Calculated properties

crystal & space group & method & area-weighted mean surface energy from the Wulff construction [J/m^2] & largest {hkl} Wulff area fraction [%] & flatness of the crystal's equilibrium form & elongation of the crystal's equilibrium form & equilibrium morphology sphericity & nanoparticle formation energy (size 5 nm) [eV per atom] \\
\hline
CsGaTe2 & I4/mcm & r2SCAN+rVV10 & 0.28 & 43 & 1 & 1.22 & 0.95 & -0.782 \\
K2Zn5Te6 & P-4m2 & r2SCAN+rVV10 & 0.33 & 41 & 1.74 & 1 & 0.87 & -0.585 \\
Sr2Pt2Al & Immm & PBEsol & 0.82 & 32 & 1.34 & 1.06 & 0.93 & -0.685 \\
palmierite-type strontium orthovanadate & - & r2SCAN & 0.76 & 25 & 1 & 1.06 & 0.96 & -3.042 \\